Calculated properties

When CaMg2NSb [P4/mmm] is calculated with r²SCAN, the onset energy of strong light absorption (abs. coeff. 10/μm) is 1.500 eV, the reflectivity at 589 nm is 31.99 %, the n(589 nm) is 3.455, the optical extinction coefficient at a wavelength of 589 nm is 0.686, the n(193 nm) is 1.417 and the optical extinction coefficient at a wavelength of 193 nm is 1.846. When Sb3O4Br [P4/mmm] is calculated with HSE, the onset energy of strong light absorption (abs. coeff. 10/μm) is 3.374 eV, the reflectivity at 589 nm is 19.75 %, the n(589 nm) is 2.600, the optical extinction coefficient at a wavelength of 589 nm is 0.000, the n(193 nm) is 2.479 and the optical extinction coefficient at a wavelength of 193 nm is 1.632. We ran PBE0 on MgSn2S2Se [I4/mmm] (on the lattice of MgPb2S2Se) and found that its onset energy of strong light absorption (abs. coeff. 10/μm) is 2.207 eV, its reflectivity at 589 nm is 36.10 %, its n(589 nm) is 3.997, its optical extinction coefficient at a wavelength of 589 nm is 0.224, its n(193 nm) is 1.460 and its optical extinction coefficient at a wavelength of 193 nm is 1.855. We ran HSE on KNaCs2Se2 [P4mm] and found that its onset energy of strong light absorption (abs. coeff. 10/μm) is 3.405 eV, its reflectivity at 589 nm is 12.26 %, its n(589 nm) is 2.077, its optical extinction coefficient at a wavelength of 589 nm is 0.000, its n(193 nm) is 1.454 and its optical extinction coefficient at a wavelength of 193 nm is 1.229.